Simulation summary

1. purple plague (AuAl₂) (space group No. 225), neutral V_{Au}, 24-atom cell: r2SCAN N(E) within ~0.4 eV of E_F 0.298 states/eV per atom